DFT results

Formula & Symmetry & Theory & Work function φ [eV] \\
\hline
(1 3 0) Ti3GaC surface & Cmcm, orthorhombic & r2SCAN meta-GGA & 4.09 \\
(0 1 5) Sc3SbS surface & Pnma, orthorhombic & r²SCAN+rVV10 & 3.40 \\
(3 1 1) GdRh2 surface & Fd-3m, cubic & r2SCAN meta-GGA & 3.75 \\
(11-22) BaYPd8B2 surface & P6/mmm, hexagonal & r2SCAN meta-GGA & 3.77 \\